DFT results

crystal, symmetry, functional, remark, highest zone-center phonon [cm⁻¹]
Cd7ZnSe8, P3m1, Stillinger-Weber (force field), without LO-TO splitting, 308